Computed values

* ReCl3 [R-3m]: B3LYP (remark: it relaxed far from the starting structure) computed bandgap energy 2.29 eV